Computed values

[r²SCAN+rVV10//rev-vdW-DF2] ring C–H scission of adsorbed ethylcyclopentadiene to adsorbed EtCp and H on the (100) face of Ir, EtCpH: 1-ethylcyclopentadiene (remark: not checked against measurements): reaction energy at infinite separation of the adsorbed species = -0.84 eV
[r²SCAN with semicore states] amorphous In-Zn oxide (In:Zn = 2:1), O atom (bonded to 2 In and 2 Zn at 1.95 to 2.29 Å), defect-free, quenched sample 4 (remark: such values missed their lab check; a learned potential made the glass): nuclear quadrupole coupling constant C_Q of ¹⁷O = 1.51 MHz
[r²SCAN] HfC (space group No. 225), [111] tensile deformation with full transverse and shear relaxation (remark: past the first instability in r2SCAN): effective elastic modulus of the slowest sound wave at tensile strain ε = 17.5% = 36.5 GPa, effective elastic modulus of the slowest sound wave at tensile strain ε = 20% = 13.5 GPa, effective elastic modulus of the slowest sound wave at tensile strain ε = 30% = -72.7 GPa
[PBEsol on HSE06 geometries] beta-Ga2O3 (space group No. 12), Li_Ga–S_O, charge +1, spin 1/2, on the Ga site with 4 O at a mean 1.84 Å and the O site with 3 Ga at a mean 1.91 Å, about C1 symmetry, nucleus: O with 1 Li at 1.79 Å and 2 Ga at 1.79 to 1.84 Å, 2.78 Å from the atom with the most spin (remark: this charge is never the stable one): ¹⁷O isotropic hyperfine coupling constant = -8.25 MHz, anisotropic part b of the ¹⁷O hyperfine interaction (A∥ = a_iso + 2b) = -8.56 MHz, ¹⁷O quadrupole coupling constant = -5.43 MHz, local spin population from Voronoi analysis = 0.055 electrons
[HSE06] substitutional La at the Si site near the interface between SiO2 and the polar faces of 4H-SiC, C-coordinated site (CN = 4) in 4H-SiC, d = 0.9 Å from interface 2, (000-1) C face in contact with SiO2 (remark: one site in one model): net magnetic moment (spin only) in charge state +1 = 0.00 μ_B, shortest interatomic distance from the La atom to a bonded neighbour, C, charge state +1 = 2.310 Å, IAO charge of the La atom, charge state +1 = 0.70 e
[PBEsol ΔSCF on r²SCAN+rVV10 geometries] clean wz-ZnO(10-10) surface, surface O atom (bonded to 4 Zn; 0.1 Å below the adsorbate-free surface's top heavy atom) beside reacted NF3 (split into FN (on O) and 2 × F (on Zn)), 0.75 nm⁻² coverage (remark: its lab check passed, but had no case like this; other products may be lower): O 1s core-level binding energy (CLBE, from the surface's pre-adsorption vacuum level, aligned to one measured peak) = 535.24 eV, O 1s binding energy shift relative to the substrate peak = -0.38 eV
[PBEsol on rescaled r²SCAN geometries] NiSi (space group No. 62), gallium–oxygen pair, where gallium replaces silicon and oxygen is displaced from the center of a vacant nickel site,, MnP-type structure, 96-site supercell (remark: not checked against measurements; may include binding to the vacancy beside O): E_bind for the most energetically favourable geometry found (positive if bound) = 0.183 eV
[ωB97M(2) with measured sublimation enthalpies and rev-vdW-DF2's formation energy of the solid] reaction Ru(EtCp)2(g) + 5/6 [AlH(CH3)2]3(g) → RuAl(s) + 3/2 AlH2(CH3)(g) + 2 cyclo[C(CHCH3)CHCHCHCH](g) + 7/4 C2H4(g) + 5/2 H2(g) (remark: the same calculation in ωB97M-V missed its lab check): heat of reaction at 298 K (ΔH) = 6.09 eV
[r²SCAN+rVV10//rev-vdW-DF2] cleavage of SiH2I2* into SiH2I* + I* on a tetragonal MoSi2(112) slab terminated by Si and pre-covered by 1.8 C6H6 per nm², in-plane cell area 1.65 nm² (remark: the same calculation in rev-vdW-DF2 missed its lab check on clean surfaces' barriers; an adsorbed state may be short-lived): reverse activation barrier from the separately adsorbed products = 1.59 eV
[r²SCAN] ScAl (space group No. 221), Zr diffusion by exchange with a vacancy, substituting for Sc, as a complex with a vacant Sc site (remark: this method missed its lab check; the whole cell distorts, so it may depend on the cell's size): activation energy for diffusion with a frozen-in vacancy concentration = 1.50 eV
[HSE06] Si, In_Si–Fe_i, lowest-energy structure taken separately for each charge: lowest eigenvalue of the elastic dipole tensor in charge state +1, with the Fermi level at the VBM (positive for lattice expansion) = 8.1 eV, median eigenvalue of Pij for q = +1 and EF = Ev (positive = lattice expansion) = 12.7 eV, largest principal value of the elastic dipole tensor in charge state +1 with the Fermi level at the VBM (positive for lattice expansion) = 12.9 eV
[GGA-PBEsol] cubic BAs, Ti_i center, lowest-energy structure on the migration pathway (remark: not checked against measurements): relaxation volume ΔV_rel of the +1 charge state, Fermi energy at the valence band edge = 16.3 Å^3, Ω_rel for q = +1 with EF at the conduction-band minimum = 15.1 Å^3